DFT results

| formula | space group | case | method | density of states within about 0.4 eV of the Fermi level [states/eV per atom] |
|---|---|---|---|---|
| Nb4AlSiC2 | P-6m2 | In atom occupying a Si lattice site, sublattice concentration 1/4 | vdW-DF2 | 0.422 |
| magnesium tin indium selenide MgSnIn4Se8 | R3m | neutral Mg on the In site (4-fold site), 28-atom host supercell | optB86b-vdW | 0.200 |